[r²SCAN+SOC] indium(III) telluride (Imm2) (remark: doubtful: it includes the strain energy of another functional's geometry): E_f = -0.44 eV/atom; vs lab value: In2Te3 (F-43m): formation enthalpy -47 kcal/mol, or -0.408 eV/atom (298 K)